Formula & Symmetry & System & Theory & Result \\
\hline
Y$_3$LaO$_6$ & No. 8 & - & HSE & mean electron effective mass 1.25 m_e \\
Cd2ZnSeTe2 & I-4m2 & (100) surface, 6.6 Å film & GGA-PBEsol & surface energy 0.3 J/m2 \\